Simulation summary

r2SCAN meta-GGA predicts that the (001) surface of Ca3Ag8PdV16O48 (space group P4) (remark: may be polar) has a surface energy of 0.6 J/m2.

r2SCAN meta-GGA gives the (111) surface of cubic NiPt6Al (space group No. 225) an adsorption energy of whole H2O in r2SCAN of -0.51 eV.

HSE06+D3 predicts that PbI2 (space group P63/mmc) has a calculated band gap of 2.4 eV. Measurements on PbI2 (P-3m1) find a band gap of 2.52 eV (bulk crystal).

DFT (PBEsol) gives hexagonal Zr2CdN (space group No. 194) a calculated band gap of 0.0 eV.